DFT results

[HSE06] CsSO3F(010) (P2_1/c), OF-terminated, with Cs beneath, from the bulk band edges: ionization potential = 8.28 eV
[r2SCAN] Al2CS(110) (I-42d), Al-terminated, with CS beneath, from the bulk band edges: ionization potential = 5.95 eV
[HSE06] ordered CdTe0.25Se0.75(010) (Pmm2), CdTe-terminated, with CdSe beneath, from the bulk band edges: ionization potential = 5.89 eV
[r2SCAN] Ba2PdF6 (Cmce), (100) surface, ending in half a plane of Pd over 2 F, from the bulk band edges: ionization potential = 7.20 eV
[r2SCAN] AgBiFe2O6(O2) (P1), (-112)-oriented surface, Ag-terminated, with O beneath, from the bulk band edges: ionization potential = 5.84 eV
[r²SCAN+rVV10] Cd3BeSe4(210) (P-43m), Se-terminated, with CdBe beneath, from the bulk band edges: ionization potential = 6.56 eV
[HSE06] Ca2CuFeO3Se(001) (P4/nmm), terminated by half a layer of Cu, with Se beneath, from the bulk band edges: ionization potential = 5.63 eV
[r2SCAN] Ca3InP3 (Pnma), (101) surface, ending in Ca over Ca, P and P, from the bulk band edges: ionization potential = 2.83 eV
[r²SCAN+U] Sr2Ni(PO4)2 (P21/c), (010) surface, ending in Sr over O, from the bulk band edges: ionization potential = 5.53 eV
[r2SCAN] 3R-AgInO2(01-12), O-terminated, with AgIn beneath, from the bulk band edges: ionization potential = 5.63 eV
[r2SCAN] LiScF4 (I41/a), (001) surface, ending in 2 F over LiSc, from the bulk band edges: ionization potential = 10.04 eV
[r²SCAN+rVV10] Cu2InAlTe4(001) (I-4), terminated by half a layer of CuIn, with 2 Te beneath, from the bulk band edges: ionization potential = 4.57 eV